Calculated properties

- LaNiCuSi2(1 0 0) surface [P4/nmm], 8.2 Å thick film: LDA (remark: doubtful: it includes the strain energy of another functional's geometry) surface energy 1.74 J/m²
- Hf4CoP(1 0 1) surface [P4/mcc], 6.1 Å thick film: MACE-MPA-0 (machine-learned potential) surface energy 1.76 J/m²
- VMo4 [C2/m], (100) surface, 6.3 Å film: r²SCAN surface energy 3.16 J/m²
- WCo5(10-10) surface [P-62m], 7.5 Å thick film: PBEsol surface energy 3.30 J/m²
- HfNb4N5(1 0 0) surface [I4/m], 14.1 Å thick film: HISS (remark: doubtful: it includes the strain energy of another functional's geometry) surface energy 1.93 J/m²
- Mg2AuAg [Fm-3m], (110) surface, 13.9 Å film: SevenNet-l3i5 (machine-learned potential) surface energy 0.66 J/m²
- Rh2O3 [Pbcn], (010) surface, 10.3 Å film: vdW-DF3-opt2 (remark: doubtful: it includes the strain energy of another functional's geometry) surface energy 1.99 J/m²
- Sn5Se4(0 1 0) surface [P2_1/c], 11.4 Å thick film: PBEsol surface energy 0.38 J/m²
- Ca2ZnO3(0 1 0) surface [Immm], 14.0 Å thick film: MACE-MPA-0 (machine-learned potential) surface energy 0.60 J/m²
- Ir(0001) surface [P6_3/mmc], 6.6 Å thick film: PET-MAD-S 1.6 (machine-learned potential) surface energy 2.61 J/m²
- Cs2RbNbOF5(1 0 0) surface [I4mm], 9.9 Å thick film: PBEsol surface energy 0.24 J/m²
- Cr2GaC(11-20) surface [R3m], 4.2 Å thick film: PBEsol surface energy 2.69 J/m²